the Si-O hydrolysis step in acidic wet etching of SiO₂ (modeled by the Si(OH)₂F-OSi(OH)₃ cluster) with aqueous H₃O⁺ (plus 3 explicit H2O, etchant conc. 1 M, proceeding associatively) was studied in PBE0-D3(BJ)/SMD//B3LYP-D4 (remark: this method missed its lab check; the change with temperature is unreliable; probably too high, as the hydronium must stay beside the bond), where its log10 of the Eyring rate per bond in s⁻¹ (80 °C, 1 mol/L of etchant) equals -0.3 and its log10 of the Eyring rate per bond in s⁻¹ (160 °C, 1 mol/L of etchant) equals -0.1.
the oxidative attack of H₂O₂ on the Si–Si bond of the SiGeSn model cluster Si(SiH₃)(SnH₃)(OH)-SiH₃ in aqueous solution (single-step oxidation in 1 M etchant, 3 extra water molecules treated explicitly) was studied in ωB97M-V/C-PCM//B3LYP-D4 (remark: this method missed its lab check; the change with temperature is unreliable; a lower path may exist; probably too high, as this functional overestimates saddles with a long O-O bond), where its log10 of the Eyring rate per bond in s⁻¹ (80 °C, 1 mol/L of etchant) equals -10.0.
H₃PO₄-induced splitting of GeF₃-OGe(OH)₃ (GeO₂ model cluster) at its Ge–O bond under aqueous conditions (plus 3 explicit H2O, etchant conc. 1 M, proceeding associatively) was studied in r2SCAN-D4/SMD//B3LYP-D4 (remark: this method missed its lab check; the change with temperature is unreliable), where its log10 of the Eyring rate per bond in s⁻¹ (80 °C, 1 mol/L of etchant) equals 6.0 and its log10 of the Eyring rate per bond in s⁻¹ (160 °C, 1 mol/L of etchant) equals 7.2.
the aqueous cleavage of the Ge-Si bond of Ge(SiH3)2(OH)-SiH3 (a cluster model of SiGe) by HF (3 further explicit waters, etchant at 1 mol/L, direct path with no adduct) was studied in LC-ωPBE-D3(BJ)/SMD//B3LYP-D4 (remark: this method missed its lab check; the change with temperature is unreliable; ωB97M-V's barriers for Ge and SiGe are far above those from measured etch rates), where its log10 of the Eyring rate per bond in s⁻¹ (80 °C, 1 mol/L of etchant) equals -13.6.
Within ωB97M-V/C-PCM//B3LYP-D4, the aqueous cleavage of the Si-Si bond of Si(SiH3)(PH2)(OH)-SiH3 (a cluster model of silicon with phosphorus) by water (3 further explicit waters, in pure water, associative path) (remark: this method missed its lab check; the change with temperature is unreliable) is found to have a log10 of the Eyring rate per bond in s⁻¹ (80 °C, in pure water) of -6.0 and a log10 of the Eyring rate per bond in s⁻¹ (160 °C, in pure water) of -4.2.
the aqueous cleavage of the In-O bond of In(OH)2(H2O)-OGa(OH)2(H2O) (a cluster model of an oxide of In, Ga, Zn or Sn, such as IGZO or ITO) by H3PO4 (1 M etchant, 3 more waters treated explicitly, bond from the metal to the incoming group forms first) was studied in ωB97M-V/C-PCM//B3LYP-D4 (remark: this method missed its lab check; the change with temperature is unreliable; the metal has fewer neighbors than in many solids, so may react far more easily than its film; the metal may hold too few waters; ωB97M-V's barriers on metals are below measured ones; forms with a further bridge, which can be much lower, were left out), where its log10 of the Eyring rate per bond in s⁻¹ (80 °C, 1 mol/L of etchant) equals 5.9 and its log10 of the Eyring rate per bond in s⁻¹ (160 °C, 1 mol/L of etchant) equals 7.1.
Within LC-ωPBE-D3(BJ)/SMD//B3LYP-D4, the aqueous cleavage of the Si-N bond of Si(NHSiH3)F2-NHSiH3 (a cluster model of silicon nitride) by HF (3 further explicit waters, etchant at 1 mol/L, associative path) (remark: this method missed its lab check; the change with temperature is unreliable; ωB97M-V's Si-N barriers are far below those from measured etch rates) is found to have a log10 of the Eyring rate per bond in s⁻¹ (80 °C, 1 mol/L of etchant) of 5.0.
OH⁻-induced splitting of GeH₂(OH)-SGeH₃ (GeS₂ model cluster) at its Ge–S bond under aqueous conditions (plus 3 explicit H2O, etchant conc. 1 M, proceeding associatively) was studied in LC-ωPBE-D3(BJ)/SMD//B3LYP-D4 (remark: this method missed its lab check; the change with temperature is unreliable), where its log10 of the Eyring rate per bond in s⁻¹ (80 °C, 1 mol/L of etchant) equals 3.9.